DFT results

| Formula | Functional | Remark | Energy of the substitutional Al above the most stable state of Al there [eV] | Energy of the pair of substitutional Al and a vacancy on Rh sites above the most stable state of Al there [eV] | Energy of the Al interstitial or interstitialcy above the most stable state of Al there [eV] |
|---|---|---|---|---|---|
| diffusion of Al along the Σ11 (113)[1-10] symmetric tilt GB in fcc Rh | r²SCAN | this method missed its lab check | 0.00 | 1.48 | 2.48 |